Calculated properties

r²SCAN run on K₇SbS₆ [R3, no. 146] finished: mean atomic volume = 33.3 Å^3/atom